DFT results

formula; symmetry; method; mean distance from Sn to its 4 nearest neighbours [Å]
monoclinic Ba2SnS4; P21/m, monoclinic; DFT-r2SCAN; 2.386
SnSi3; Cm; DFT-r2SCAN; 2.578
monoclinic Zn2Sn2PAs3; C2, monoclinic; DFT-HSE06; 2.593
Mg2Sn2PAs3; C2; DFT-r2SCAN; 2.594